According to PBEsol, Al8Cd2PtNi (P2/m) ((001)-plane biaxial strain: +1.5%) has a longest distance from Pt to its first shell of neighbours of 2.613 Å and a strain normal to the (001) plane of -1.428 %.